First-principles data

With LAK ΔSCF on r2SCAN geometries, we obtain for a Ga atom (neighbours O at 1.84, 1.91 and 1.96 Å; H at 1.56 Å; nearest metal Zn at 3.02 Å; 1.56 Å from the defect) at interstitial H (charge -1; as H on metal; nearest metals Ga at 1.6 Å, Zn at 2.5 Å, Zn at 2.8 Å, Ga at 3.1 Å and Ga at 3.2 Å) in amorphous InGaZnO4 (cooled at 270 K/ps) (remark: not checked against measurements; a learned potential made the glass; usually not the lowest form at this charge; without the cell's charged background, about 0.2 eV higher per unit of positive charge) a XPS chemical shift ΔE<sub>b</sub> of the Ga 2p level relative to its mean in the defect-free film of -0.59 eV.